According to DFT-PBEsol, NaBa$_{3}$SrTa$_{3}$O$_{12}$ (No. 166) (remark: doubtful) has a m$_{h}$* (harmonic average over directions) of 3.393 m_0.